First-principles data

Task: estimate the PET-OMat-S (machine-learned potential) result for RuCu2Ag (F-43m, cubic) (remark: without LO-TO splitting).
Answer: maximum zone-center phonon frequency (no LO-TO splitting) 198 cm⁻¹

Task: estimate the PET-MAD-S 1.6 (machine-learned potential) result for Sr6Cu2AuBi3 (Immm, orthorhombic) (same cell size and shape as Ca6Cu2AuBi3) (remark: without LO-TO splitting).
Answer: maximum zone-center phonon frequency (no LO-TO splitting) 163 cm⁻¹